Calculations on In$_2$Ga$_2$SSe$_3$ (Pm) with r2SCAN+rVV10 yield a calculated bandgap energy of 1.15 eV. With SOGGA11, we obtain for Ti$_2$TaAl$_3$ (Cmmm) a 589 nm reflectivity of 51.60 %, an index of refraction at 589 nm of 3.052, an extinction coefficient at 589 nm of 2.967, an index of refraction at 193 nm of 1.509 and an extinction coefficient at 193 nm of 2.947. With rMS-RPBEl, we obtain for Ba$_3$GeO (Pm$\bar{3}$m) a ΔE$_f$ of -1.25 eV atom⁻¹. Calculations on FeIr$_4$ (C2/m) (-1% (001) biaxial strain) with r2SCAN meta-GGA yield a magnetic moment of 0.00 μ_B/atom.